Computed values

- AgCsHfSSe2 in Pnma, #62: r²SCAN+rVV10 density 6.33 g cm⁻³, decomposition energy (negative if stable) 61 meV/atom, cohesive energy Ec 4.46 eV per atom
- rubidium orthosilicate in I-4, #82, (110) face: DFT-r2SCAN surface formation energy 0.17 J/m2